Calculated properties

compound	method	remark	Cahill-Pohl minimum thermal conductivity at 300 K [W/(m K)]	Cahill-Pohl minimum thermal conductivity at high temperature [W/(m K)]	longitudinal speed of sound [km/s]	transverse speed of sound [km/s]
a-GeAsTe (atomic ratio Ge:As:Te = 27:31:42)	r2SCAN+rVV10	a learned potential made the glass; its conductivities tend to be high	0.29	0.30	2.49	1.36
a-Ti–Bi–W–O (28.3 at.% Ti, 3.3 at.% Bi, 1.7 at.% W and 66.7 at.% O)	r2SCAN+rVV10	a learned potential made the glass	1.1	1.2	5.55	3.02
a-La–Al–Hf–Zr–O–N (18.2 at.% La, 9.3 at.% Al, 7.6 at.% Hf, 7.2 at.% Zr, 31.1 at.% O and 26.5 at.% N)	r2SCAN+rVV10	a learned potential made the glass	0.83	0.91	4.95	2.54
a-GeTeSe (atomic ratio Ge:Te:Se = 15:45:40)	r2SCAN+rVV10	a learned potential made the glass; its conductivities tend to be high	0.23	0.24	2.12	1.13
glassy silicon-antimony-tellurium (13 at.% Si, 32 at.% Sb and 55 at.% Te)	r2SCAN+rVV10	a learned potential made the glass; its conductivities tend to be high	0.23	0.23	2.17	1.17
a-Hf–Si–O–N (24.3 at.% Hf, 11.4 at.% Si, 50.2 at.% O and 14.1 at.% N)	r2SCAN+rVV10	a learned potential made the glass	0.93	1.0	4.90	2.59
a-Hf–Zr–O–N (18.4 at.% Hf, 16.3 at.% Zr, 56.8 at.% O and 8.5 at.% N)	r2SCAN+rVV10	a learned potential made the glass	0.95	1.1	5.09	2.63
a-SiCN:H (17 at.% Si, 15 at.% C, 18 at.% N and 50 at.% H, 1.943 g/cm3)	r2SCAN+rVV10	a learned potential made the glass	1.6	2.2	7.57	4.30
a-Ti–Al–O (24.9 at.% Ti, 10.2 at.% Al and 65 at.% O)	r2SCAN+rVV10	a learned potential made the glass	1.3	1.5	6.76	3.59
amorphous Nb51Ta49 oxide	r2SCAN+rVV10	a learned potential made the glass	0.77	0.83	4.18	2.37
a-Al–Na–Si–Zr–O (15.3 at.% Al, 13.2 at.% Na, 7.2 at.% Si, 6.8 at.% Zr and 57.5 at.% O)	r2SCAN+rVV10	a learned potential made the glass	1.0	1.2	5.76	3.20
a-GaSe (atomic ratio Ga:Se = 21:79)	r2SCAN+rVV10	a learned potential made the glass; its conductivities tend to be high	0.29	0.30	2.38	1.29
a-Ta–Al–O (27.3 at.% Ta, 1.7 at.% Al and 70.9 at.% O)	r2SCAN+rVV10	a learned potential made the glass	0.76	0.82	4.05	2.23
a-Ti–Nb–Hf–O (16.9 at.% Ti, 12.5 at.% Nb, 1.9 at.% Hf and 68.8 at.% O)	r2SCAN+rVV10	a learned potential made the glass	1.0	1.2	5.53	2.99
a-In–Si–W–O (31.3 at.% In, 3.8 at.% Si, 2.6 at.% W and 62.3 at.% O)	r2SCAN+rVV10	a learned potential made the glass	0.86	0.95	4.76	2.41
a-InGeTeSe (atomic ratio In:Ge:Te:Se = 13:10:16:61)	r2SCAN+rVV10	a learned potential made the glass; its conductivities tend to be high	0.27	0.27	2.29	1.23